Calculated properties

[rev-vdW-DF2] the reaction HF* + O* → OH* + F* on Al/Cu-terminated η2-CuAl(001) (axes b < c < a): F–H distance in the transition state, breaking bond = 0.97 Å, transition-state H–O distance for the bond being formed = 2.66 Å, ν_imag of the transition state (magnitude, slab frozen) = 307 cm-1, net Bader charge of the adsorbate at the transition state = -1.77 e, zero-point energy correction to the forward activation energy = 0.01 eV